(011)-oriented orthorhombic AlBa₂BiS₅ surface in Pnma / r2SCAN+rVV10 / surface energy σ: 0.4 J/m^2
(111)-oriented orthorhombic As₂CuLiSr₂ surface in Pmmn / r2SCAN+rVV10 / surface energy σ: 0.8 J/m^2
(010)-oriented orthorhombic CoSiW surface in Ama2, treated as non-magnetic / DFT-r2SCAN / surface energy σ: 3.0 J/m^2
(111)-oriented tetragonal AlAs₃₂Cd₇Mg₈MoSn₁₅ surface in P4̄ / r2SCAN+rVV10 (remark: may be polar) / surface energy σ: 0.7 J/m^2
Cu3Be3AlSiTe8 in P-4, (103) surface / r2SCAN+rVV10 / surface energy σ: 0.6 J/m^2
(101̄)-oriented monoclinic ordered MgW₀.₅Mo₀.₅N₂ surface in Pm / DFT-r2SCAN / surface energy σ: 1.2 J/m^2
(100)-oriented tetragonal Ag₂LiS₄Sb surface in I4̄ / r2SCAN+rVV10 / surface energy σ: 0.5 J/m^2
(111)-oriented orthorhombic Ga₂MgPt surface in Cmcm / DFT-r2SCAN / surface energy σ: 1.1 J/m^2
(011̄5)-oriented N-phase NaNbO₃ surface / DFT-r2SCAN / surface energy σ: 1.0 J/m^2
(011̄4)-oriented trigonal C₃Hf₆N₅ surface in P3̄m1 / DFT-r2SCAN / surface energy σ: 1.6 J/m^2
Ge2TeS in P63mc, (10-11) surface / DFT-r2SCAN / surface energy σ: 0.2 J/m^2
(110)-oriented orthorhombic Ga₃N₄Tc surface in Pmn2₁ / DFT-r2SCAN / surface energy σ: 1.3 J/m^2
(022̄1)-oriented rhombohedral Ag₁₆Ba₂Li surface in R3m / DFT-r2SCAN / surface energy σ: 0.8 J/m^2
(100)-oriented monoclinic Cs₄Se₃Zn surface in P2₁/m / r2SCAN+rVV10 / surface energy σ: 0.2 J/m^2
CuAl3As2Se2 in P-4m2, (001) surface / DFT-r2SCAN (remark: may be polar) / surface energy σ: 1.1 J/m^2
(110)-oriented tetragonal Au₂O₃Si surface in P4₁ / DFT-r2SCAN / surface energy σ: 0.8 J/m^2
Li4Ba2SrBi4 in Immm, (015) surface / r2SCAN+rVV10 / surface energy σ: 0.7 J/m^2
Ta3WSi2 in Fmm2, (001) surface / DFT-r2SCAN / surface energy σ: 2.8 J/m^2
(210)-oriented orthorhombic Nd₃Os₄Si₁₂Sr surface in Imm2 / DFT-r2SCAN / surface energy σ: 1.4 J/m^2
(102)-oriented tetragonal Mg₄Po₃Se surface in I4̄2m / DFT-r2SCAN / surface energy σ: 0.3 J/m^2
(110)-oriented tetragonal GeMoSb surface in P4/nmm / DFT-PBEsol / surface energy σ: 0.8 J/m^2
(001)-oriented triclinic Ge₁₁Hf₆ surface in P1 / DFT-r2SCAN / surface energy σ: 1.4 J/m^2
(203)-oriented tetragonal Mo₄SiTa surface in P4₂/mmc / DFT-r2SCAN / surface energy σ: 2.7 J/m^2
(001)-oriented tetragonal SiTeTh surface in I4/mmm / r2SCAN+rVV10 / surface energy σ: 0.4 J/m^2
(211)-oriented cubic Co₂MnTa surface in Fm3̄m / DFT-r2SCAN / surface energy σ: 3.0 J/m^2
(110)-oriented monoclinic Ca₃F₂Nb₄O₁₂ surface in C2/c / DFT-r2SCAN / surface energy σ: 0.9 J/m^2
(101̄)-oriented monoclinic Co₂Ni₃ScSn₅Zr₄ surface in C2 / DFT-r2SCAN / surface energy σ: 1.8 J/m^2
(123̄8)-oriented rhombohedral CoFe₆Mn surface in R3̄m / DFT-r2SCAN / surface energy σ: 2.5 J/m^2
(101)-oriented triclinic GeHg₁₀S₈Se₄Tc surface in P1 / r2SCAN+rVV10 (remark: perhaps lowered by a distortion) / surface energy σ: 0.3 J/m^2
(001)-oriented tetragonal BiTi₃ surface in I4/mmm / DFT-PBEsol / surface energy σ: 1.4 J/m^2
(111̄)-oriented monoclinic CuNbO₃ surface in C2/m / r2SCAN+U+rVV10 / surface energy σ: 0.7 J/m^2
(001)-oriented monoclinic GaP₂Se₄Zr₄ surface in P2/m / DFT-r2SCAN / surface energy σ: 0.1 J/m^2